First-principles data

| crystal | space group | theory | remark | result |
|---|---|---|---|---|
| UMn6Ge6 | Immm | r2SCAN meta-GGA | the magnetic order is undecided | magnetization M 0.90 μ_B/atom |
| cubic Ge(110) covered by pyrochlore La2Zr2O7(110) | - | r2SCAN+rVV10 | - | interfacial work of separation 0.989 J/m²; shortest nearest-neighbour distance across the interface 1.92 Å; interface dipole potential step ΔV -1.83 eV |
| Cr(110)/Ta-terminated TaN(0001) (ε-TaN structure) interface | - | r2SCAN+rVV10 | - | interfacial work of separation 5.42 J/m²; W_adh (upper limit 2 × metal surface energy) 5.42 J/m²; contact angle 43.1 deg; equilibrium interfacial distance d0 2.20 Å |
| IrRh | R-3m | r2SCAN meta-GGA | - | shear modulus 202 GPa; elastic modulus 505 GPa |
| TaN(11-20) [P-6m2] covered by fcc Cu(111) | - | r2SCAN+rVV10 | - | interfacial work of separation 3.05 J/m²; shortest nearest-neighbour distance across the interface 2.02 Å; work function of Cu minus that of TaN 0.303 eV |
| hexagonal WS2(0001) covered by cubic InP(111)B | - | r2SCAN+rVV10 | - | interfacial work of separation 0.313 J/m²; shortest nearest-neighbour distance across the interface 2.88 Å; interface dipole potential step ΔV 0.294 eV |
| Mo3Ta/a-HfO2 | - | r2SCAN meta-GGA | a learned potential made the glass; this method failed a lab check: effective work function on HfO₂ | effective metal work function 3.88 eV |
| hexagonal YCuO2(11-20) covered by cubic InP(100) | - | r2SCAN+rVV10 | - | interfacial work of separation 1.13 J/m²; shortest nearest-neighbour distance across the interface 2.17 Å; interface dipole potential step ΔV 1.44 eV |